LiSnBr3 in Cm, #8 / r2SCAN+rVV10 / net magnetic moment 0.0 μB/atom
LiSbS2 in R-3m, #166 / PBE / net magnetic moment 0.0 μB/atom